Calculated properties

[DFT (LDA)] tetragonal Tl2MnSnTe4 (I-42m): max. atomic spin moment ms = 4.304 μ_B
[TASK] rhombohedral FeInF6 (R-3) (remark: not the ground state): max. atomic spin moment ms = 4.401 μ_B